CuAuCdGeS3Te (P1), at 1 GPa by MACE-MPA-0 (machine-learned potential) → lowest zone-center optical phonon frequency (negative if imaginary) 23.83 cm^-1
MgAlIn2 (I-4m2), +3% biaxial strain in the (001) plane, other dimensions held by r²SCAN → lowest zone-center optical phonon frequency (negative if imaginary) 76.41 cm^-1
CuHfP (P-6m2) by MACE-MPA-0 (machine-learned potential) → lowest zone-center optical phonon frequency (negative if imaginary) 55.38 cm^-1
NiRuW<sub>2</sub> (P4/mmm) by BEEF-vdW → lowest zone-center optical phonon frequency (negative if imaginary) 108.3 cm^-1